When the band of the C-H stretch of CH bonded to two C and Ru (5 modes per cell) at the reacting site after the step RuCp2 → Ru(C5H5)* + C5H5* on Ir(111)-(2×2)-O (fcc hollow, 1/4 ML) (lateral cell size 1.0 nm²) is calculated with r2SCAN+rVV10 (remark: such values missed their lab check in r2SCAN+rVV10; the product may have lower forms), the mean harmonic wavenumber weighted by IR intensity is 3232 cm-1, the anharmonic wavenumber estimated from a Morse potential is 3106 cm-1 and the harmonic vibrational frequency upon H-to-D isotopic substitution is 2404 cm-1.

We ran PBEsol on the band of the umbrella of CH3 bonded to C (one mode per cell) at the reacting site before the step Et* → CH2=CH2* + H* (earlier: Et is adsorbed alone) on bare (0001)-oriented Ru (lateral cell size 1.0 nm²) (remark: such values missed their lab check in r2SCAN+rVV10) and found that its harmonic vibrational frequency is 1316 cm-1.